| compound | space group | theory | remark | net spin moment [μ_B/atom] |
|---|---|---|---|---|
| TiCoSi (titanium cobalt silicide) | Pnma, no. 62 | r²SCAN | - | 0.28 |
| Na5Hg2 | C2/c | r²SCAN | - | 0.00 |
| intermetallic Ti₄RuHg | P4/mmm, no. 123 | PBEsol | - | 0.00 |
| K₂SrSnTe₄ (potassium strontium tin telluride) | I-42m, no. 121 | r2SCAN+rVV10 | - | 0.00 |
| Bi₈O₄₈SnSr₁₆Y₇ | P-1, no. 2 | r2SCANh | - | 0.00 |
| Li3Ni4Ge2 | P-3m1 | r²SCAN | the magnetic order is undecided | 0.05 |
| Sr₃Ga₂O₆ (strontium gallium oxide) | R3, no. 146 | r²SCAN | - | 0.00 |
| Na₁₆Rb₈Sb₇Se₃₂Ta | I-42m, no. 121 | HSEsol | - | 0.00 |